r2SCAN meta-GGA gives Pt6Ag5 [C2/m, no. 12] a L* of 84, an a* (CIELAB colour) of 1, a b* of 5 and a metric chroma C*ab of 5.
r2SCAN meta-GGA predicts that Ti2Sb [Pnma] has a L* of 77, an a* (CIELAB colour) of -2, a b* of 4 and a metric chroma C*ab of 4.
r2SCAN meta-GGA gives Nb5Cu [P4/mmm, no. 123] a L* of 82, an a* (CIELAB colour) of 1, a b* of 3 and a metric chroma C*ab of 3.
r2SCAN meta-GGA gives Cu2Sn [Fd-3m, no. 227] a L* of 89, an a* (CIELAB colour) of 0.00, a b* of 1 and a metric chroma C*ab of 1.
r2SCAN+rVV10 gives La6Ir2AsSe3 [C2/m, no. 12] a L* of 65, an a* (CIELAB colour) of -3, a b* of -6 and a metric chroma C*ab of 7.
r2SCAN meta-GGA predicts that CaAgIn2 [Cmcm, no. 63] has a L* of 82, an a* (CIELAB colour) of -1, a b* of -1 and a metric chroma C*ab of 1.
r2SCAN+rVV10 gives PdAu2Te6 [P-31m, no. 162] a L* of 93, an a* (CIELAB colour) of -1, a b* of 5 and a metric chroma C*ab of 5.
r2SCAN meta-GGA gives La2PtAuAl6 [P4mm] a L* of 79, an a* (CIELAB colour) of 2, a b* of 3 and a metric chroma C*ab of 4.
r2SCAN meta-GGA predicts that CaYRh2 [P4/mmm, no. 123] has a L* of 76, an a* (CIELAB colour) of -1, a b* of 16 and a metric chroma C*ab of 16.
r2SCAN meta-GGA predicts that LaY5Cu4 [P4/mmm, no. 123] has a L* of 78, an a* (CIELAB colour) of 0.00, a b* of 9 and a metric chroma C*ab of 9.
r2SCAN meta-GGA predicts that YCuZn6 [R-3m] has a L* of 79, an a* (CIELAB colour) of 3, a b* of -4 and a metric chroma C*ab of 5.
r2SCAN meta-GGA gives Ca2AgZn2P3 [P63/mmc, no. 194] a L* of 68, an a* (CIELAB colour) of 0.00, a b* of -8 and a metric chroma C*ab of 8.
r2SCAN meta-GGA predicts that HfPd7Ga2 [I4/mmm, no. 139] has a L* of 82, an a* (CIELAB colour) of -2, a b* of 1 and a metric chroma C*ab of 2.
r2SCAN meta-GGA gives Hf3Sn [P63/mmc] a L* of 76, an a* (CIELAB colour) of 2, a b* of 2 and a metric chroma C*ab of 3.
r2SCAN meta-GGA gives CaY2Pd [P4/mmm] a L* of 81, an a* (CIELAB colour) of 0.00, a b* of 7 and a metric chroma C*ab of 7.
r2SCAN meta-GGA gives Zr4Ni2S [C2/m, no. 12] a L* of 77, an a* (CIELAB colour) of 1, a b* of 5 and a metric chroma C*ab of 5.